Task: estimate the AM05 result for GeSiCSn in R3m.
Answer: enthalpy of formation 0.37 eV per atom

Task: estimate the HSE06 result for cubic AlCoMnPt in F4̄3m.
Answer: enthalpy of formation -0.83 eV per atom

Q: What does optPBE-vdW give for tetragonal Ba₂NSbSr in P4/mmm?
A: The enthalpy of formation is -0.96 eV per atom.

Q: What does r2SCAN give for orthorhombic Pt₃Ru in Cmmm?
A: The enthalpy of formation is 0.07 eV per atom.